compound, space group, functional, remark, result
lead metatantalate, "C2/m, No. 12", HSE06 hybrid DFT, doubtful, harmonic mean of the directional hole effective masses 0.705 m_e
Mg5Se3Te2, Imm2, DFT (PBEsol), -, harmonic mean of the directional hole effective masses 0.616 m_e; G_H 13.56 GPa; Hill Young's modulus E_H 36.73 GPa; Hill-averaged Poisson ratio 0.355; polycrystalline P-wave velocity 4.127 km s⁻¹
AlPS4, I-4, DFT (PBEsol), -, harmonic mean of the directional hole effective masses 0.884 m_e; G_H 16.34 GPa; Hill Young's modulus E_H 40.04 GPa; elastic stiffness c11 45.74 GPa; elastic stiffness c12 1.02 GPa
scandium niobate, "C2/c, No. 15", vdW-DF2, doubtful, harmonic mean of the directional hole effective masses 2.453 m_e